DFT results

We ran PBEsol on a sheet of BiSbS3 (remark: without LO-TO splitting) and found that its maximum zone-center phonon frequency (no LO-TO splitting) is 276 cm^-1. We ran PBEsol on cubic Cs2LiBiBr6 in Fm-3m, No. 225 ([111] axis strained by +1%, remaining dimensions unchanged) (remark: without LO-TO splitting) and found that its maximum zone-center phonon frequency (no LO-TO splitting) is 202 cm^-1.